Formula, Space group, Functional, Remark, Total magnetic moment per atom [μ_B/atom]
NaAsTe2, #166, DFT (r2SCAN), -, 0.00
CrRbON, #24, DFT (r2SCAN), -, 0.00
Pt3GdB, #99, DFT (r2SCAN), the magnetic order is undecided, 0.00
Ru7Sc4SiAs5, #129, DFT (r2SCAN), -, 0.00
Pb2ThKrO4, P4/mmm, r2SCAN+rVV10, -, 0.00
Mo2FeCaO8, #82, DFT (r2SCAN), -, 0.00
AuHg2TlO4, #2, rev-vdW-DF2, -, 0.00
ordered Cs0.5Li0.5MnSb, #99, r2SCAN+rVV10, -, 0.00
CdTl2Se4, #82, r2SCAN+rVV10, -, 0.00
IrIBr2, #12, r2SCAN+rVV10, -, 0.00
BeLi2Cl4, #62, r2SCAN0, -, 0.00
BePaSi, #194, DFT (r2SCAN), the magnetic order is undecided, 0.23